Calculated properties

We ran PBE0-D3(BJ)//ωB97X-D3(BJ) on gaseous ZnEt2(thf) (name: diethyl(tetrahydrofuran)zinc) (remark: not checked against measurements; the ion is at best metastable) and found that its anion vertical detachment energy (the anion is in loosely held pieces) is 0.35 eV. When Cl_O in amorphous In-Ga-Zn-O (In:Ga:Zn = 4:2:3) is calculated with HISS (remark: a learned potential made the glass; not checked against measurements; some of its traps are shallow in r2SCAN, and may ionise in a larger cell), the standard deviation over sites of the transition level (+1/-1) is 0.25 eV. We ran PBEsol + Boltzmann transport with a constant mean free path on L10 ZnPd (P4/mmm) (at the r2SCAN equilibrium geometry) (remark: not checked against measurements) and found that its transverse orbital magnetoresistance Δρ/ρ (averaged over three axes, with field times mean free path at 100 T nm) is 0.71 %, its transverse orbital magnetoresistance Δρ/ρ (averaged over three axes, with field times mean free path at 1000 T nm) is 20 %, its longitudinal orbital magnetoresistance Δρ/ρ (averaged over three axes, with field times mean free path at 100 T nm) is 0.11 % and its longitudinal orbital magnetoresistance Δρ/ρ (averaged over three axes, with field times mean free path at 1000 T nm) is 2.6 %. We ran B2GP-PLYP-D3(BJ)//ωB97X-D3(BJ) on the gas-phase dissociative ionization e⁻ + Mo(NtBu)2 → Mo(NtBu)⁺ + NtBu + 2 e⁻ (remark: not checked against measurements; a ground state's spin is unsure; spin-contaminated) and found that its thermochemical threshold energy at 0 K is 11.12 eV. We ran rev-vdW-DF2//r²SCAN+rVV10 on an inhibitor layer of (dimethylamino)trimethylsilane (bound by SiMe3(NMe2) + H* → SiC3H9* + C2H7N) on hydroxylated rutile SnO2(110), with 4.7 terminal OH and 4.7 bridging OH per nm² (slab cell with a surface area of 1.29 nm²) (remark: r2SCAN+rVV10 missed its lab check on layers' densities and losses; this layer may not form) and found that its saturation coverage (until sites run out or further molecules gain over 0.5 eV less than the first) is 2.3 molecules per nm². When Hf on Mo's site in Mo (Im-3m) is calculated with DFT-r2SCAN (remark: not checked against measurements), the solution energy (against bulk Hf) is -0.40 eV. We ran rev-vdW-DF2 on the reaction Ru(C2H5)Cp(CO)2* → Ru(C2H5)Cp(CO)* + CO* on Ru(0001) precovered with 1.9 (Cp) per nm² (1.59 nm² cell) (remark: this method missed its lab check on clean surfaces' barriers) and found that its activation barrier from the adsorbed reactant is 0.13 eV, its energy of the transition state relative to the gas-phase reactant is -2.68 eV and its energy of the transition state less that on the clean surface, both relative to the gas is 0.01 eV. We ran transition-state theory on r²SCAN+rVV10 on Mo(CO)6 adsorbed on a full inhibitor layer of hexanethiol (bound by HexSH + OH* → C6H13S* + H2O; 4.5 per nm²) on amorphous Al2O3 with 7.2 OH per 100 Å² of surface (slab cell with a surface area of 1.11 nm²) (remark: not checked against measurements; one patch of a glass that a learned potential made; the slab has a lower form; with estimated vibrations) and found that its log10 of the rate constant of molecular desorption in s⁻¹ (150 °C) is 12.4.